At the r2SCAN+rVV10 level, Ru(0001) on Sr-ended SrSnO3(010) (orthorhombic perovskite structure) (remark: this method failed a lab check: a work of adhesion's change between two substrates) shows a work of interfacial separation per unit area of 0.950 J/m2, a work of adhesion W$_{ad}$ (at most 2γ_metal) of 0.947 J/m2 and a Young's contact angle of 135 °.

According to HSE06 + spin-orbit coupling, the Si$_{0.59375}$Ge$_{0.40625}$/silicon heterojunction on a (001) Ge substrate has a CBO (second layer − the first layer) of -0.341 eV, a VBO (first layer − the second layer) of 0.195 eV, a calculated E$_{g}$(first layer) of 0.614 eV and a calculated E$_{g}$(second layer) of 0.469 eV.